Compound & Space group & System & Functional & Result \\
\hline
ZnAlAsS & R3m & (11-20)-oriented surface & the study of adsorption in HSE06+D4 (starting from r2SCAN's structures) & adsorption energy of O by HSE06+D4 0.18 eV; adsorption energy of S by HSE06+D4 -0.20 eV; adsorption energy of O less that of S by HSE06+D4 0.384 eV \\
InSbSe & C2/m & - & HSE06 hybrid DFT & calculated least direct gap 0.76 eV \\